According to r2SCAN meta-GGA, C3 Ti3 V1 (space group Cmcm, No. 63) (remark: doubtful: the average over energy may be far from the value at the Fermi level itself, and can even change the other way) has a density of states within about 0.4 eV of the Fermi level of 0.427 states/eV per atom.
According to r2SCAN+SOC, neutral scandium on the indium site (site 2 of 3) in Al1 In3 N7 Sc3 (space group R3m, No. 160) (pure-element reservoirs, 42-atom supercell) has a formation energy of -4.64 eV.
At the HSE06 hybrid DFT level, a neutral silicon self-interstitial in Ge3 Si12 Sn1 (space group Cm, No. 8) (calculated in a cell of 48 atoms) shows a calculated widest gap near the Fermi level of 0.315 eV and a calculated gap between filled and empty levels of 0.315 eV.
At the HSE06+D3(BJ) level, a sheet of Pt3PdSe8 (space group R-3m) (2 layers) shows a calculated band gap of 0.74 eV.
At the r2SCAN meta-GGA level, In6 Mn3 Zr1 (space group Pm, No. 6) shows a formation energy of -0.08 eV per atom.
According to r2SCAN+SOC, the (101) facet of Mo1 N1 Nb1 (space group P4/nmm, No. 129) (11.4 Å thin film) has a density of states within about 0.2 eV of the Fermi level of 0.480 states/eV per atom.
At the r2SCAN meta-GGA level, V6RhCu (space group Pm-3) shows a lattice constant a of 4.712 Å.
According to DFT (PBEsol), La2 Ni2 Sn1 (space group P2/m, No. 10) has a volume of 21.9 Å³ per atom.
At the PET-OMAD-S (machine-learned potential) level, P2 Ti2 W1 (space group P4/mbm, No. 127) shows a bulk modulus of 183 GPa.
At the SOGGA level, bismuth on the silicon site in Si2 Ti1 (space group P3212, No. 153) (1-in-18 replacement) shows a substitution energy of 2.16 eV.
At the BEEF-vdW level, the (010) facet of Ge4 Mo1 Ru1 (space group P21/m, No. 11) (3.5 Å thin film) shows a work function of 4.75 eV.
At the TPSSh level, ruthenium on the yttrium site in 2H-YCuO2 (1-in-8 replacement) shows a net spin moment of the cell of 1 μB and a largest spin moment on one atom of 0.796 μB.
At the DFT (PBEsol) level, a neutral Hf-on-Al antisite in Hf3Rh2PdAl3 (space group P31m) (27-atom cell) shows a density of states within about 0.4 eV of the Fermi level of 0.552 states/eV per atom.
At the r2SCAN+SOC level, the neutral zinc vacancy (next to 3 Cu and 5 Zn) in Cu4 La3 Zn7 (space group C2/m, No. 12) (calculated in a cell of 28 atoms) shows a density of states within about 0.4 eV of the Fermi level of 0.568 states/eV per atom.
At the DFT (PBEsol) level, Ga1 Ni1 Pd1 Ti1 (space group F-43m, No. 216) shows a formation energy of -0.60 eV per atom.
According to r2SCAN meta-GGA, In1 La1 Sc1 (space group P4/nmm, No. 129) has a volume of 30.1 Å³ per atom.
According to DFT (PBEsol), arsenic on the selenium site (next to 2 Cd and 2 Zn) in Cd2 Se3 Zn1 (space group Imm2, No. 44) (1-in-15 replacement) has a substitution energy of 1.99 eV.
At the TASK level, neutral gallium on the phosphorus site (next to 4 Al) in Al3 Ga2 P3 Sb2 (space group Imm2, No. 44) (calculated in a cell of 30 atoms) (remark: doubtful) shows a net spin moment of the cell of 0.293 μB and a largest spin moment on one atom of 0.086 μB.
According to PET-OMat-S (machine-learned potential), SrIrPdGa2 (space group P4/nmm) has an elastic constant C44 of 31.72 GPa, a Poisson's ratio (Hill average) of 0.417, a longitudinal speed of sound in a polycrystal of 3.631 km/s, a transverse speed of sound in a polycrystal of 1.366 km/s and an elastic Debye temperature of 169.9 K.
According to SevenNet-0 (machine-learned potential), the (0001) facet of B1 La2 Pd6 (space group R-3m, No. 166) (5.1 Å thin film) (remark: doubtful) has a surface energy of 0.75 J/m².
According to HSE12, Al1 As1 O4 (space group Cmmm, No. 65) has a mean electron effective mass of 0.33 electron masses.
According to PET-OMAD-S (machine-learned potential), the (110) facet of Al2 Si1 Te1 (space group I-42d, No. 122) (18.9 Å thin film) has a surface energy of 0.70 J/m².
According to DFT-LDA, Al4 Co1 Ni2 Ru1 (space group P4/mmm, No. 123) has a density of states within about 0.4 eV of the Fermi level of 0.445 states/eV per atom and a largest spin moment on one atom of 0.001 μB.
According to HSE06 hybrid DFT, the (010) facet of Ta11 W1 (space group Cmmm, No. 65) (20.8 Å thin film) has a work function of 4.92 eV.
According to r2SCAN+rVV10, Ca1 Ga6 Ni3 Pd1 (space group Amm2, No. 38) has a density of states within about 0.4 eV of the Fermi level of 0.369 states/eV per atom.
At the r2SCAN meta-GGA level, a neutral gallium self-interstitial in Ga2 Ir1 Sr2 (space group C2/m, No. 12) (calculated in a cell of 30 atoms) shows a density of states within about 0.4 eV of the Fermi level of 0.601 states/eV per atom.
According to r2SCAN meta-GGA, neutral aluminum on the indium site (site 1 of 3) in Al1 As8 Ga4 In3 (space group Amm2, No. 38) (pure-element reservoirs, 32-atom supercell) has a formation energy of -0.57 eV.
According to SevenNet-l3i5 (machine-learned potential), Au1 Mn4 Rh3 Sb4 (space group P-43m, No. 215) has a bulk modulus of 99 GPa.
At the HSE06 hybrid DFT level, vanadium on the yttrium site (site 1 of 2) in cubic Y2O3 (space group Ia-3, No. 206) (1-in-16 replacement) (remark: doubtful: it includes the strain energy of another functional's geometry) shows a substitution energy of 3.11 eV.
According to HSE06 hybrid DFT, the (010) surface of Y2NiGe6 (space group Amm2) (5.9 Å film) (remark: doubtful: it includes the strain energy of another functional's geometry) has a surface energy of 1.19 J/m².
According to DFT (PBEsol), the (10-10) facet of Au1 Pt1 (space group P63/mmc, No. 194) (12.1 Å thin film) has a density of states within about 0.4 eV of the Fermi level of 0.733 states/eV per atom.
At the DFT-LDA level, lithium on the silicon site in HP3-SiS2 (1-in-8 replacement) shows a net spin moment of the cell of 1 μB and a largest spin moment on one atom of 0.256 μB.